DFT results

Q: What does vdW-DF2 give for the (10-11) Ag6Cu surface [R-3, #148] (14.2 Å film) (remark: doubtful: it includes the strain energy of another functional's geometry)?
A: The surface energy is 0.8 J/m2.